DFT results

Crystal  Space group  Case  Method  Remark  Result
SrPtGa3  I4mm  -  r2SCAN+SOC  -  DOS within ~0.2 eV of EF 0.400 states/eV per atom
monoclinic Ga3Cu2Zr2  P21/m, No. 11  neutral Ga-on-Zr antisite defect (Ga_Zr) (9-fold site), 28-atom supercell, referenced to the pure elements  r2SCAN+D3(BJ)-ATM  -  formation enthalpy 3.24 eV
orthorhombic ordered Sn0.25Ge0.75  Imm2, No. 44  (0 1 0) facet, 6.8-Å-thick slab passivated with hydrogen  DFT-r2SCAN  -  theoretical Eg^dir 0.254 eV
tetragonal PtZr2Mg  P4mm, No. 99  (1 1 0) facet, film thickness 7.0 Å  r2SCAN+SOC  -  work function 3.83 eV
fergusonite lanthanum niobate  -  Ir at the Nb position (Ir_Nb), 1 out of 4  DFT-r2SCAN  doubtful: the result may have an error that comes from the set-up or the analysis  largest atomic spin magnetic moment 0.925 Bohr magnetons
rhombohedral Al3CuIr2Ru2  R-3m, No. 166  -  DFT-r2SCAN  -  DOS within ~0.2 eV of EF 0.630 states/eV per atom
TiNb3C2P2  P3m1  -  DFT-PBEsol  -  DOS within ~0.2 eV of EF 0.271 states/eV per atom; G_VRH 153.6 GPa; Hill-averaged Young's modulus 377.5 GPa; second-order elastic constant C11 388.0 GPa; second-order elastic constant C12 121.2 GPa; second-order elastic constant C13 167.5 GPa
trigonal ZrHf2C2N  P-3m1, No. 164  neutral Zr-on-Hf antisite defect (Zr_Hf), cell size N_atoms = 24  DFT-r2SCAN  -  average outward displacement of the defect's nearest neighbors 0.017 Å; maximum atomic displacement in the host lattice 0.021 Å
Ir5ZnAl4  P4/mmm  Ge substituting for Al (8-fold site), 1 in 16  DFT-r2SCAN  -  substitutional energy 2.59 eV
GaBAs2  P3m1  neutral B-on-Ga antisite (site 1 of 3), 48-atom cell, from the pure elements  PET-OMat-S (machine-learned potential)  -  formation enthalpy 0.49 eV
hexagonal ZnCuAgY3Mg3  P-6, No. 174  neutral Y vacancy (V_Y), cell size N_atoms = 27  DFT-PBEsol  -  DOS within ~0.4 eV of EF 0.839 states/eV per atom
Lu2ScAlO6  C2/m  neutral Al-on-Sc antisite, 40-atom cell  BEEF-vdW  -  theoretical max. energy gap near EF 4.134 eV; theoretical occupied-unoccupied gap 4.134 eV
ZnPt6La2  -  thin (0001)-oriented layer, thickness t ≈ 12 Å (ordered-cell indices)  DFT-HSE06  -  DOS within ~0.2 eV of EF 0.174 states/eV per atom
cubic GaCa3O  Pm-3m, No. 221  Pb at the Ga position (Pb_Ga), 1 out of 7  r2SCAN+SOC  -  DOS within ~0.4 eV of EF 0.497 states/eV per atom
monoclinic MoHf2O6  C2/m, No. 12  -  DFT (LDA)  -  largest atomic spin magnetic moment 0.999 Bohr magnetons
trigonal AlB2P3  P3m1, No. 156  Ge at the P position (Ge_P) (site 4 of 6), 1 out of 18  MS2  doubtful: it includes the strain energy of another functional's geometry  substitutional energy 2.17 eV